First-principles data

DD-RSH-CAM run on o-HfO2 (Pca2_1, No. 29), tungsten in an interstitial position finished: nearest-neighbor W-O distance (charge state 0) = 2.09 angstrom
DD-RSH-CAM run on monoclinic ZrO2 (P21/c), W on Zr's site finished: nearest-neighbor W-O distance (charge state +2) = 1.83 angstrom, distance of the W atom from the lattice site, charge +2 = 0.04 angstrom, nearest-neighbor W-O distance (charge state +1) = 1.90 angstrom, distance of the W atom from the lattice site, charge +1 = 0.04 angstrom, nearest-neighbor W-O distance (charge state 0) = 2.02 angstrom, distance of the W atom from the lattice site, charge 0 = 0.05 angstrom